Simulation summary

According to TASK on r2SCAN geometries, fluorine-doped cubic SrTiO3 (space group Pm-3m), 4.17% O-site substitution, 2.1×10²¹ cm⁻³ (periodically doped with neutral impurities, r2SCAN cell parameters from before doping, excluding SOC) (remark: not checked against measurements; forms that distort the whole host were lower) has a Fermi level above the conduction band edge (undoped host with as many electrons in rigid bands) of 0.203 eV and a density of states at the Fermi level (undoped host with as many electrons in rigid bands) of 1.7e+22 per eV per cm³.

At the r2SCAN on r2SCAN+rVV10 geometries level, 2H-MoSe2 (space group P63/mmc) doped with 2.0×10²¹ cm⁻³ chlorine occupying 6.25% of the selenium sites (layered bulk, q = 0 dopants in a periodic supercell, cell fixed at the host r2SCAN+rVV10 lattice, dopant site 3m, spin-orbit coupling not included) (remark: not checked against measurements; another form is close in energy, and other methods may prefer it) shows a Fermi level above the conduction band edge (undoped host with as many electrons in rigid bands) of 0.228 eV and a density of states at the Fermi level (undoped host with as many electrons in rigid bands) of 2e+22 per eV per cm³.

At the r²SCAN level, α-Ga2O3 (R-3c) with Si on 3.12% of the Ga sites (1.3×10²¹ cm⁻³) (periodic array of neutral dopants, at the undoped r2SCAN lattice, no spin-orbit coupling) (remark: not checked against measurements) shows a Fermi level above the conduction band edge of 1.273 eV.

At the r²SCAN level, α-Ga2O3 (R-3c) with F on 1.04% of the O sites (6.5×10²⁰ cm⁻³) (periodic array of neutral dopants, at the undoped r2SCAN lattice, no spin-orbit coupling) (remark: not checked against measurements) shows a Fermi level above the conduction band edge (undoped host with as many electrons in rigid bands) of 0.883 eV and a density of states at the Fermi level (undoped host with as many electrons in rigid bands) of 1.3e+21 per eV per cm³.